crystal; system; theory; remark; energy relative to AbbA BccB stacking [meV per unit cell]; interlayer spacing between the facing atomic planes [Å]; electrostatic potential step (vacuum above minus below) [mV]
bilayer of GaSe-type In2SSe (Se-In-In-S from the bottom) on InSe with its upper layer shifted 7/12 of the cell's long diagonal from AbbA AbbA stacking; sites lettered from the bottom, anions in capitals, strained to a common lattice, AbbA BccB is at 1/3; r²SCAN+rVV10; not checked against measurements; 9.81; 3.212; -172.9